Computed values

Task: estimate the hybrid DFT (HSE06) result for BaLaCl$_{5}$ (space group C2/c).
Answer: density 3.850 g/cm³, mean distance to the nearest neighbour 2.936 Å, lattice constant a 5.578 Å, lattice constant b 19.86 Å, lattice constant c 7.075 Å and β of the conventional cell 93.67 °